1. orthorhombic TmOsB$_{2}$ in Pnma, no. 62: r2SCAN meta-GGA E$_{form}$ -0.70 eV/atom
2. NiRuPt6 in C2/m: r2SCAN meta-GGA E$_{form}$ -0.03 eV/atom
3. tetragonal La$_{2}$Zn$_{3}$Ga$_{4}$Sn in P-4m2, no. 115: r2SCAN meta-GGA E$_{form}$ -0.52 eV/atom
4. tetragonal RaTc$_{2}$P$_{2}$ in I4/mmm, no. 139: r2SCAN meta-GGA E$_{form}$ -0.81 eV/atom
5. monoclinic ordered Cs$_{1.5}$Rb$_{0.5}$HgSn in Pm, no. 6: r2SCAN meta-GGA E$_{form}$ -0.34 eV/atom
6. Li6TiI8 in R-3m: r2SCAN+U+rVV10 E$_{form}$ -1.29 eV/atom
7. orthorhombic Y$_{2}$MgSe$_{4}$ in Pnma, no. 62: r2SCAN+rVV10 E$_{form}$ -1.96 eV/atom
8. ScHf3Fe8 in R3m: r2SCAN meta-GGA E$_{form}$ -0.24 eV/atom
9. tetragonal ordered SrMg$_{0.5}$Zn$_{1.5}$Ga$_{2}$ in P-4m2, no. 115: r2SCAN meta-GGA E$_{form}$ -0.39 eV/atom
10. monoclinic C$_{9}$H$_{14}$Cl$_{2}$OTi in P2$_{1}$, no. 4: r2SCAN+rVV10 E$_{form}$ -0.35 eV/atom
11. tetragonal Ti$_{3}$MnFe$_{4}$ in P4/mmm, no. 123: r2SCAN meta-GGA E$_{form}$ -0.09 eV/atom
12. orthorhombic La$_{3}$Au in Pnma, no. 62: r2SCAN meta-GGA E$_{form}$ -0.46 eV/atom
13. monoclinic Sr$_{2}$PtAmO$_{6}$ in P2$_{1}$/c, no. 14: r2SCAN meta-GGA E$_{form}$ -2.41 eV/atom
14. LiLa4RhO8 in Cmmm: r2SCAN meta-GGA E$_{form}$ -3.02 eV/atom
15. rhombohedral RbIn$_{2}$AcI$_{6}$ in R3, no. 146: r2SCAN+rVV10 E$_{form}$ -1.21 eV/atom
16. orthorhombic EuBiSb in Cmcm, no. 63: r2SCAN+rVV10 E$_{form}$ -0.82 eV/atom
17. orthorhombic ZrMnAl in Imma, no. 74: r2SCAN meta-GGA E$_{form}$ -0.42 eV/atom
18. orthorhombic Nb$_{4}$As$_{3}$ in Cmcm, no. 63: r2SCAN meta-GGA E$_{form}$ -0.70 eV/atom
19. monoclinic Na$_{3}$TlCl$_{6}$ in C2, no. 5: r2SCAN+rVV10 E$_{form}$ -1.66 eV/atom
20. monoclinic Ca$_{4}$Au$_{5}$Ge$_{2}$ in P2/m, no. 10: r2SCAN meta-GGA E$_{form}$ -0.71 eV/atom
21. monoclinic MnRhTe$_{4}$ in P2/m, no. 10: r2SCAN+rVV10 E$_{form}$ -0.41 eV/atom
22. monoclinic MgAg$_{2}$Au$_{2}$ in C2/m, no. 12: r2SCAN meta-GGA E$_{form}$ -0.27 eV/atom
23. cubic Tl$_{2}$BaO$_{4}$ in Fd-3m, no. 227: r2SCAN meta-GGA E$_{form}$ -1.39 eV/atom
24. WTe2 in P-6m2: r2SCAN+rVV10 E$_{form}$ -0.05 eV/atom; vs measured: WTe2 (Pmn21): formation enthalpy -38 kJ/mol (single crystal, 298.15 K, fluorine combustion calorimetry)
25. orthorhombic Ti$_{3}$Pd$_{2}$Zn$_{3}$ in Immm, no. 71: r2SCAN meta-GGA E$_{form}$ -0.41 eV/atom
26. monoclinic Ag$_{3}$ZnGa in C2/m, no. 12: r2SCAN meta-GGA E$_{form}$ 0.05 eV/atom
27. tetragonal VMo$_{5}$Cr$_{4}$ in P4/mmm, no. 123: r2SCAN meta-GGA E$_{form}$ 0.11 eV/atom
28. orthorhombic sodium pentafluoroantimonate(III) in P2$_{1}$2$_{1}$2$_{1}$, no. 19: r2SCAN meta-GGA E$_{form}$ -2.78 eV/atom
29. trigonal Cs$_{3}$KMn$_{2}$Br$_{9}$ in P-3m1, no. 164: r2SCAN+U+rVV10 E$_{form}$ -1.60 eV/atom
30. La5Al3 in I4/mcm: r2SCAN meta-GGA E$_{form}$ -0.32 eV/atom
31. tetragonal Ni$_{4}$Cu$_{4}$Ga in I4/mmm, no. 139: r2SCAN meta-GGA E$_{form}$ -0.06 eV/atom
32. rhombohedral CrTi$_{3}$S$_{8}$ in R-3m, no. 166: r2SCAN+rVV10 E$_{form}$ -1.30 eV/atom